Computed values

| formula | symmetry | system | theory | remark | result |
|---|---|---|---|---|---|
| (10-11) ilmenite-type zinc metagermanate surface | R-3 | O-terminated, with Ge beneath, from the bulk band edges | HSE06 | - | electron affinity (EA) 4.75 eV |
| D03 FeCo3 | - | single manganese impurity atom | r²SCAN | it replaces Co; with a chemical potential of 0.0 eV for the replaced atom | dissolution energy from the elemental solute -0.64 eV |
| β-Si3N4 | P63/m | Al on Si's site next to Mg on Si's site | PBE0 | - | (0/-) level relative to the valence band maximum 0.90 eV; (-/2-) level relative to the valence band maximum 1.75 eV; (2-/3-) level relative to the valence band maximum 2.94 eV |
| (110) Ba2ZnTeO6 surface | Fm-3m | terminated by 2 O, with Ba2ZnTeO2 beneath, from the bulk band edges | HSE06 | - | valence band maximum below the vacuum level 7.35 eV |
| AlB2-type titanium diboride | - | dilute point defect O_{B} | r²SCAN | with a chemical potential of -1.55 eV for the replaced atom | dissolution energy from the elemental solute 1.99 eV |
| magnesium difluoride (MgF2) | Pbcn | point defect v_{F}, in the growth environment that most promotes this defect | r2SCAN with HSE06 band edges | - | E_f(q = +1, EF = E_VBM) -5.62 eV; E_f(q = 0, EF = E_VBM) 1.55 eV; E_f(q = -1, EF = E_VBM) 10.02 eV |
| (11-21) TbPdIn surface | P-62m | terminated by 2 Pd, with 2 Tb beneath | r²SCAN | - | work function φ 3.59 eV |
| Cd4TeSeS2 | I-42m | point defect F_{Te} | DD-RSH-CAM | further charges may be stable | (+/-) level relative to the valence band maximum 1.93 eV; (+/-) level's depth below the conduction band minimum 0.10 eV |